{"compound": "SrZnP", "space_group": "C2/m", "method": "HSE06 hybrid DFT", "calculated direct band gap [eV]": 1.345}